Computed values

When an O atom (neighbours Ga at 1.91 Å (which has 4 O), In at 2.13 Å (3 O), In at 2.20 Å (5 O); 2.96 Å from the defect) at an O vacancy holding one H (charge 0; as H on metal; the missing O was bonded to 3 In and 1 Zn; nearest metals Zn at 1.8 Å, In at 2.2 Å, In at 2.4 Å, In at 2.4 Å and Ga at 3.7 Å) in InGaZnO4 (amorphous) is calculated with r2SCAN (remark: a learned potential made the glass; it may ionize in a larger cell; this form is never the stable one in HSE06), the s-channel spin population in the atom's projector augmented-wave sphere is 0.006 electrons and the p component of the local spin magnetization in the PAW sphere is 0.072 electrons.